At the SOGGA level, Si_Ge in Ge3Ni5 in P6_3/mcm (1 in 12) shows a density of states within about 0.4 eV of the Fermi level of 0.416 states/eV per atom.
At the HSE level, a neutral Ti vacancy (site 3 of 3) in H2Ti6O13 in C2/m (42-atom cell, from the pure elements) (remark: doubtful: two programs disagree under PBEsol) shows a formation energy of 13.61 eV.